Calculations on gaseous BH3(NHMe2) (name: (dimethylamine)trihydridoboron) with binary-encounter-Bethe (BEB) theory on G0W0 levels//ωB97X-D3(BJ) (remark: not checked against measurements) yield an electron-impact ionization rate constant (Maxwellian EEDF, Te = 2 eV) of 2.5e-16 m³/s, an electron-impact ionization rate constant (Maxwellian EEDF, Te = 3 eV) of 2.2e-15 m³/s, an electron-impact ionization rate constant (Maxwellian EEDF, Te = 5 eV) of 1.5e-14 m³/s and an electron-impact ionization rate constant (Maxwellian EEDF, Te = 10 eV) of 8.1e-14 m³/s.